Computed values

crystal, symmetry, theory, result
Ba2Mg3GaSn4, No. 115, r²SCAN, real permittivity ε′ at 633 nm 6.2; imaginary part of the dielectric constant at a wavelength of 633 nm 20
C8H12N2NiO4S2, No. 4, r2SCAN+rVV10, me* along b 37 m_0
ScZn4, No. 139, r²SCAN, Im ε_inter at ħω = 0.5 eV 76; Im ε_inter at ħω = 0.75 eV 31; Im ε_inter at ħω = 1 eV 25; Im ε_inter at ħω = 1.25 eV 14; Im ε_inter at ħω = 1.5 eV 10; Im ε_inter at ħω = 2 eV 11
EuZnSi, No. 194, r²SCAN, net magnetization 2.34 μB/atom